Simulation summary

Within LAK with a full core hole on r²SCAN geometries, an O atom (of a hydroxyl; neighbours Ga at 1.86 Å (which has 4 O), Zn at 1.93 Å (4 O); H at 1.001 Å; 1.0 Å from the defect) at interstitial H (charge +1; as a hydroxyl; nearest metals Zn at 2.3 Å, Ga at 2.4 Å, Zn at 2.6 Å, Zn at 2.8 Å and Ga at 3.1 Å) in amorphous oxide of Ga and Zn in the atomic ratio 2:1 (remark: such values missed their lab check; a learned potential made the glass) is found to have a defect-induced shift of the same atom's O K-edge onset of 1.65 eV and a defect-induced shift of the same atom's O K-edge absorption centroid of 1.25 eV. Within r²SCAN with a full core hole, an O atom (neighbours Zn at 1.94 Å (which has 4 O), Zn at 1.95 Å (4 O), Zn at 2.02 Å (4 O), In at 2.23 Å (6 O); 3.99 Å from the defect) at an O vacancy (charge 0; the missing O was bonded to 2 In and 2 Zn; nearest metals In at 1.2 Å, Zn at 2.0 Å, In at 2.5 Å, Zn at 2.7 Å and Zn at 3.6 Å) in amorphous In-Zn oxide (In:Zn = 1:5) (remark: such values missed their lab check; a learned potential made the glass) is found to have a defect-induced shift of the same atom's O K-edge onset of -0.06 eV and a defect-induced shift of the same atom's O K-edge absorption centroid of 0.24 eV. Within r²SCAN with a full core hole, an O atom (neighbours Ga at 1.86 Å (which has 4 O), In at 2.02 Å (4 O), In at 2.34 Å (5 O); 1.7 Å from the defect) at an O vacancy (charge +2; the missing O was bonded to 2 In and 1 Ga; nearest metals In at 1.6 Å, Ga at 2.6 Å, In at 2.6 Å, Ga at 3.1 Å and Ga at 3.6 Å) in amorphous oxide of In and Ga in the atomic ratio 1:2 (remark: such values missed their lab check; a learned potential made the glass; includes a lasting rearrangement of the glass) is found to have a defect-induced shift of the same atom's O K-edge onset of 0.44 eV and a defect-induced shift of the same atom's O K-edge absorption centroid of 0.31 eV. Within r²SCAN with half a core hole, an O atom (neighbours Zn at 1.88 Å (which has 4 O), Zn at 1.93 Å (4 O), Zn at 2.11 Å (4 O), In at 2.13 Å (3 O); 2.5 Å from the defect) at an O vacancy (charge 0; the missing O was bonded to 2 In and 2 Zn; nearest metals In at 1.9 Å, In at 1.9 Å, Zn at 2.2 Å, Zn at 2.3 Å and Ga at 3.4 Å) in a-InGaZnO₄ cooled at a rate of 3 × 10¹² K/s (remark: such values missed their lab check; a learned potential made the glass) is found to have a defect-induced shift of the same atom's O K-edge onset of -0.45 eV and a defect-induced shift of the same atom's O K-edge absorption centroid of -0.19 eV. An O atom (of a hydroxyl; neighbours Ga at 1.88 Å (which has 4 O), In at 2.14 Å (6 O); H at 0.973 Å; 0.97 Å from the defect) at interstitial H (charge +1; as a hydroxyl; nearest metals Ga at 2.4 Å, Ga at 2.6 Å, In at 2.7 Å, Ga at 2.9 Å and Ga at 3.6 Å) in amorphous oxide of In and Ga in the atomic ratio 1:5 was studied in r²SCAN with a full core hole (remark: such values missed their lab check; a learned potential made the glass), where its defect-induced shift of the same atom's O K-edge onset equals 1.63 eV and its defect-induced shift of the same atom's O K-edge absorption centroid equals 0.70 eV. An O atom (neighbours Ga at 1.83 Å (which has 4 O), Ga at 1.87 Å (4 O), Ga at 2.18 Å (6 O); 2.01 Å from the defect) at an O vacancy (charge +2; the missing O was bonded to 2 Ga and 1 Zn; nearest metals Zn at 1.6 Å, Ga at 2.2 Å, Ga at 2.6 Å, Zn at 3.2 Å and Ga at 3.3 Å) in amorphous oxide of Ga and Zn in the atomic ratio 1:1 was studied in LAK with a full core hole on r²SCAN geometries (remark: such values missed their lab check; a learned potential made the glass; includes a lasting rearrangement of the glass), where its defect-induced shift of the same atom's O K-edge onset equals 0.54 eV and its defect-induced shift of the same atom's O K-edge absorption centroid equals -0.43 eV.